DFT results

A Sn-on-Sb substitution (site 2 of 3) in Ba2YPd3Sb4 (space group #21) (1 out of 12) was studied in N12 (remark: doubtful: it includes the strain energy of another functional's geometry), where its substitution energy E_sub equals 0.1 eV.
Within r2SCAN meta-GGA, a neutral F self-interstitial in MgCrF6 (space group #149) (supercell of 24 atoms) is found to have a total magnetization of the cell of 5 Bohr magnetons and a max. atomic spin moment ms of 1.712 Bohr magnetons.
Within DFT (PBEsol), Mn2Pd12BiSb (space group #139) is found to have a mean atomic volume of 15 Å³ per atom.
A neutral Co vacancy in Ru2CoNi3Al6 (space group #156) (supercell of 48 atoms) was studied in HSE03, where its electronic density of states near the Fermi level (within about 0.4 eV) equals 0.368 states/eV per atom.
CaNi4AsP2 (space group #123) was studied in PBEsol+DMFT, where its maximum PM-phase persistent d-shell moment equals 0.073 Bohr magnetons and its instantaneous d-shell moment (maximum over sites) equals 0.980 Bohr magnetons.
Within r2SCAN meta-GGA, an Al-on-Si substitution in Cs2SiH6 (space group #225) (1 out of 8) is found to have a computed largest energy gap near the Fermi level of 2.655 eV and a computed HOMO-LUMO gap of 0.000 eV.
Within r2SCAN meta-GGA, a neutral Au vacancy (10-fold site) in Au5AgSb (space group #123) (supercell of 28 atoms) is found to have an electronic density of states near the Fermi level (within about 0.4 eV) of 0.350 states/eV per atom.
Within DFT (PBEsol), Ba2Au4AgZn3 (space group #21) is found to have a lattice constant a of 6.573 Å, a cell parameter along the b axis of 6.652 Å and a c lattice constant of 10.23 Å.
Within HSE06 hybrid DFT, a (100) slab of PtSiS (approximately 9 Å thick) is found to have an E_vac − E_CBM of 4.6 eV.
ordered In0.2Ga0.2Al0.6As (space group #8) was studied in r2SCAN meta-GGA, where its harmonic mean of the directional hole effective masses equals 0.233 m_0.
Within DFT (PBEsol), trimanganese carbide (space group #62) is found to have a mean atomic volume of 9 Å³ per atom.
PtCo3Ge4 (space group #6) was studied in r2SCAN meta-GGA, where its computed bandgap equals 0.0 eV.
Tl2Pb2Se3 (space group #12) was studied in HISS, where its computed bandgap equals 0.9 eV.
Within SCAN+rVV10, a Cd-on-Ga substitution in Ag2GaBO4 (space group #82) (1 out of 5) is found to have a computed largest energy gap near the Fermi level of 0.600 eV and a computed HOMO-LUMO gap of 0.000 eV.
Within r²SCAN+SOC, neutral Al on the Ga site (site 6 of 7) in ordered Ga3.5Al0.5N3P (space group #8) (32-atom supercell, referenced to the pure elements) (remark: doubtful: it includes the strain energy of another functional's geometry) is found to have an E_f of -1.2 eV.
Within DFT (PBEsol), Mo2CoNi4Cu (space group P4/mmm) is found to have a computed bandgap of 0.0 eV.
A neutral Sn self-interstitial in Rh2ZnSn4 (space group #166) (supercell of 28 atoms) was studied in r²SCAN+SOC, where its electronic density of states near the Fermi level (within about 0.4 eV) equals 0.371 states/eV per atom.
Within HSE06 hybrid DFT, a neutral Nb vacancy (next to 3 Nb and 5 W) in Nb11W5 (space group Pm-3m) (32-atom cell, W-rich) (remark: doubtful: it includes the strain energy of another functional's geometry) is found to have an E_f of 4.1 eV.
Within PET-OMAD-S (machine-learned potential), MgTaCu4 (space group #216) is found to have a mean atomic volume of 13 Å³ per atom.
Within r2SCAN meta-GGA, MgLaZn2In (space group I-4m2) is found to have a lattice constant a of 4.433 Å and a c lattice constant of 11.45 Å.
Within rMS-RPBEl, CaMg2CdTeSe3 (space group Immm) is found to have a ΔHf of -1.1 eV per atom.
PtNi3Ge4 (space group Pm) was studied in r2SCAN meta-GGA, where its ΔHf equals -0.3 eV per atom.
Within r²SCAN+rVV10, Pd5AgSe (space group P4/mmm) is found to have an electronic density of states near the Fermi level (within about 0.4 eV) of 0.494 states/eV per atom.
Ti5MoZn4 (space group #123) was studied in DFT (PBEsol), where its elastic tensor component C33 equals 162.5 GPa, its elastic tensor component C44 equals 74.12 GPa, its polycrystalline Poisson's ratio ν (Hill average) equals 0.318, its polycrystalline longitudinal sound velocity equals 5.613 km s⁻¹, its transverse acoustic velocity vT in polycrystalline form equals 2.897 km s⁻¹ and its Debye temperature (elastic) equals 391.0 K.